With PBEsol, we obtain for a neutral nitrogen vacancy (V_N) in LiCaN (lithium calcium nitride) [P4₂/mmc, tetragonal] (24-atom cell, from the pure elements) a formation energy of 2.97 eV.

With MACE-MPA-0 (machine-learned potential), we obtain for neutral interstitial selenium (Seᵢ) in Pb₅S₃SeTe [Imm2, orthorhombic] (30-atom cell, from the pure elements) a formation energy of 0.96 eV.

Calculations on the (110) surface of Zr5Mo [P4/mmm] (7.0 Å film) with HSE06 yield a density of states within about 0.2 eV of the Fermi energy of 1.150 states/eV per atom.

With PBEsol, we obtain for the (100) facet of TbAg₂Si₂ (terbium silver silicide) [I4/mmm, tetragonal] (4.1 Å film) a mean nearest-neighbour (NN) spacing of 2.536 Å, a vertical distance between the film's topmost and bottommost nuclei of 2.136 Å and a shortest interatomic distance of 2.382 Å.

Calculations on the (112̄0) facet of Li₆AsSb [P6̄m2, hexagonal] (4.5 Å film) with r2SCAN yield an electron affinity (EA) of 2.21 eV.

Calculations on a substitutional fluorine impurity at the oxygen site (F_O) (site 1 of 2) in Na₅NpO₆ (sodium neptunium oxide) [C2/m, monoclinic] (1 in 18) with PBEsol yield an energy of substitution of -1.81 eV.

With HSE06, we obtain for Ta₅MoC₅ (tantalum molybdenum carbide) [P1, triclinic] a computed band-gap energy of 0.00 eV.

Calculations on CdZn₂SSe₂ [I4̄m2, tetragonal] with r2SCAN+D4 yield a conduction-band effective mass of 0.14 mₑ.

With PET-MAD-S 1.6 (machine-learned potential), we obtain for the (100) surface of Tl4InBr5 [I4/m] (10.3 Å film) a surface energy σ of 0.12 J m-2.

Calculations on a slab cut parallel to the (112̄0) plane of Co-Ni compound Co₂Ni₇ (about 8 Å thick ({211} on the underlying cubic axes), with Fe for the outermost Ni) with HSE06 yield a computed band-gap energy of 0.00 eV.

With HSE06, we obtain for neutral magnesium on the nickel site (Mg_Ni) in Mg-Y-Ni compound MgY₂Ni [P4/mmm, tetragonal] (32-atom cell) a density of states within about 0.4 eV of the Fermi energy of 0.568 states/eV per atom.

With WC, we obtain for the (110) facet of Cs₂Ni₃Te₄ (cesium nickel telluride) [Fmmm, orthorhombic] (5.7 Å film) a workfunction of 2.25 eV.